Simulation summary

AlGa₂Gd₅ (I4/mcm)
functional: PBE+U
unit-cell parameter a: 12.03 Å
length of lattice vector c: 5.840 Å